First-principles data

| Crystal | Space group | Case | Method | Remark | ²⁹Si HFC Axx (principal value of smallest magnitude) [MHz] | Intermediate-magnitude principal value of the ²⁹Si hyperfine tensor [MHz] | ²⁹Si principal hyperfine coupling constant of largest magnitude [MHz] |
|---|---|---|---|---|---|---|---|
| 4H-SiC | P63mc | P on C's site next to interstitial O, 4H polytype, charge 0, spin 1/2, on the quasi-cubic site of C, about C1 symmetry, nucleus: Si with 4 C at 1.88 to 1.90 Å, 2.69 Å from the atom with the most spin | HSE | this charge is never the stable one; probably depends on the cell's size; sensitive to the k-mesh; rough, as it's sensitive to the k-mesh; the isotropic part lacks core polarization | -27.3 | -27.6 | -31.9 |